Calculated properties

According to GW (G₀W₀@PBEsol), zinc blende GaP has a calculated band gap of 2.07 eV. Experiment gives it a band gap of 2.25 eV (p-type).